Calculated properties

| Compound | Symmetry | Case | Method | Result |
|---|---|---|---|---|
| B2S2Te | - | 2D sheet, bilayer, 0° twist, S over deeper-lying S | PBE+D3(BJ) | WF 3.68 eV |
| Mg2TeSe | P4/nmm | 2/2 superlattice | SevenNet-l3i5 (machine-learned potential) | compression modulus 44 GPa |
| Mo2S3Se | P3m1 | - | LDA | average volume per atom 17.5 Å³/atom |
| CoTe2 | - | 2D sheet, 2L, θ = 180°, Te atop Co | LDA | density of states N(E) averaged over approximately E_F ± 0.2 eV 0.618 states/eV per atom |